Calculated properties

## CH2CHNH2* → CHCHNH2* + H* on the Al-terminated Ni2Al3(10-11) surface
r²SCAN+rVV10//rev-vdW-DF2 results
remark: not checked against measurements
reaction energy relative to isolated adsorbed species, without coadsorbate interactions: 0.09 eV

## Si(100)-(2×1), with one F on each dimer atom, etch step (*Ge)2(*SiF)SiF + F(g) → (*Ge)(*SiF)SiF2 + *Ge• (F• breaking the Si-Ge back bond, from the Si side; Ge in place of two of the site's Si neighbours), 1.18 nm² cell
RPBE//r²SCAN+rVV10 results
remark: not checked against measurements; its electronic state is in doubt
reaction energy relative to the separated reactants: -3.55 eV

## boron-doped amorphous silica (4 B per 15 Si, Si30B8O72 supercell), reaction Si-O + H2 → Si-H + H-O of one molecule with one Si-O bond, at one 1.63 Å bond picked for a low transition state and for a low product, with the attacked Si bonded to 4 O, and the leaving O to 1 B and 1 Si at an angle of 137° to the bond
r²SCAN+rVV10 results
remark: this method missed its lab check on reaction energies; the glass is a bond-switching model
product-state energy with the free molecule plus empty glass as the zero of energy (negative = more stable): 0.51 eV

## clean InP(110) surface, etch step *In + *PH2 + HF(g) → *In-F + PH3(g) (HF turning PH2 into PH3; once the site has reacted with 2 HF), 1.47 nm² cell
rev-vdW-DF2//r²SCAN+rVV10 results
remark: not checked against measurements; other bonds change too
reaction energy from separated reactants to separated products at the most favorable site found: -0.03 eV

## the reaction H2* → 2 H* on Rh(111) precovered with 11.9 F per nm², 1.01 nm² cell
r²SCAN+rVV10//rev-vdW-DF2 results
remark: not checked against measurements; the slab's lower magnetic state isn't used
reaction energy relative to isolated adsorbed species, without coadsorbate interactions: 0.56 eV

## a-GeSe2, reaction Ge-Se + NH3 → Ge-NH2 + H-Se of one molecule with one Ge-Se bond, at one 2.4 Å bond picked for a low product, with the attacked Ge bonded to 4 Se, and the leaving Se to 1 Se and 1 Ge at an angle of 108° to the bond
r²SCAN+rVV10 results
remark: this method missed its lab check on reaction energies; a learned potential made the glass
product-state energy with the free molecule plus empty glass as the zero of energy (negative = more stable): 0.00 eV

## ZrCpCl3_ads + Al(CH3)2Cl_ads → ZrCpCl2_ads + Al(CH3)2Cl2_ads on Al-terminated D0_23-ZrAl3(110)
RPBE//rev-vdW-DF2 results
remark: this method puts whole depositions too far uphill
reaction energy relative to isolated adsorbed species, without coadsorbate interactions: -0.51 eV

## a-Sc2O3, reaction Sc-O + HF → Sc-F + H-O of one molecule with one Sc-O bond, at one 2.06 Å bond picked for a low transition state, with the attacked Sc bonded to 6 O, and the leaving O to 4 Sc at angles of 98°, 103° and 145° to the bond
rev-vdW-DF2 on r²SCAN+rVV10 geometries results
remark: the same calculation in r2SCAN+rVV10 missed its lab check on reaction energies; a learned potential made the glass; other bonds change too; the search is unsure in glasses with a metal; the molecule falls apart with no barrier; the attacked bond doesn't fully break
product-state energy with the free molecule plus empty glass as the zero of energy (negative = more stable): -1.49 eV

## Si0.5Ge0.5(100)-(2×1) surface, each dimer atom capped by one Cl, etch step (*Si)2(*SiCl)GeCl + Cl(g) → (*Si)(*SiCl)GeCl2 + *Si• (Cl• breaking the Ge-Si back bond, from the Ge side), at a site where one Ge atom starts bonded to Cl at 2.16, Si at 2.40, Si at 2.41, Si at 2.46 Å, 1.22 nm² cell
rev-vdW-DF2//r²SCAN+rVV10 results
remark: not checked against measurements; its electronic state is in doubt; one random arrangement of the alloy; without the halogen atom's spin-orbit coupling
reaction energy relative to the separated reactants: -1.33 eV

## surface reaction AlH2* + NiCl2* ⟶ AlH2Cl* + NiCl* on the Al-terminated NiAl(100) slab
RPBE//rev-vdW-DF2 results
remark: this method puts whole depositions too far uphill
reaction energy relative to isolated adsorbed species, without coadsorbate interactions: -0.10 eV

## cyclopentadienyl formation on Ir(100) via cyclo[CH(O)CHCHCHCH]* → C5H5* + O*
optB88-vdW//rev-vdW-DF2 results
remark: not checked against measurements
reaction energy relative to isolated adsorbed species, without coadsorbate interactions: -0.76 eV

## a-Y2Si2O7, reaction Si-O + NH3 → Si-NH2 + H-O of one molecule with one Si-O bond, at one 1.65 Å bond picked for a low product, with the attacked Si bonded to 4 O, and the leaving O to 1 Si and 2 Y at angles of 92° and 122° to the bond
r²SCAN on r²SCAN+rVV10 geometries results
remark: the same calculation in r2SCAN+rVV10 missed its lab check on reaction energies; a learned potential made the glass; other bonds change too; the search is unsure in glasses with a metal
product-state energy with the free molecule plus empty glass as the zero of energy (negative = more stable): 0.30 eV

## dissociation of adsorbed Si3H8 into adsorbed SiH3SiHSiH3 and H on CH2CHCH2-precovered Co/Si-terminated CoSi(100) (3.4 CH2CHCH2/nm²), 1.17 nm² cell
rev-vdW-DF2 results
remark: not checked against measurements; the layer rearranges into a higher form than its reference, and a lower one may exist; it may split as it lands
reaction energy relative to isolated adsorbed species, without coadsorbate interactions: 0.14 eV

## step CH2NH2* → CH2* + NH2* on the θ phase of CuAl2, (101) facet, Al/Cu-terminated
RPBE//rev-vdW-DF2 results
remark: not checked against measurements
reaction energy relative to isolated adsorbed species, without coadsorbate interactions: -0.42 eV

## a-SiO_x with x = 1.75 (simulation cell: Si40O70), reaction Si-Si + HCl → Si-Cl + H-Si of one molecule with one Si-Si bond, at one 2.3 Å bond picked for a low product, with the attacked Si bonded to 3 O and 1 Si, and the leaving Si to 3 O and 1 Si at angles of 110°, 110° and 111° to the bond
r²SCAN on r²SCAN+rVV10 geometries results
remark: the same calculation in r2SCAN+rVV10 missed its lab check on reaction energies; the glass is a bond-switching model
product-state energy with the free molecule plus empty glass as the zero of energy (negative = more stable): -0.72 eV

## elementary step *CH2CCHCCH2 → *CH2CCHCCH + *H on the Ni/Si-terminated (010) facet of NiSi in the cell setting with b < a < c
rev-vdW-DF2 results
remark: not checked against measurements
reaction energy relative to isolated adsorbed species, without coadsorbate interactions: 0.13 eV